DFT results

According to r2SCAN molecular dynamics, the recoil ejection of Ga from the surface of GaN(10-10) surface without adsorbates (single trajectory, 10.73 eV given to the Ga 0.26 Å lower than the top atom of the slab (3 Ga-N bonds to the surface), directed 25° off the outward normal along a random unobstructed azimuth, 0.99 nm² lateral cell, 0 K) has a restoring force on the gallium atom at t = 105.38 fs of 0.99 eV/Å and a restoring force on the gallium atom at t = 130.64 fs of 0.58 eV/Å.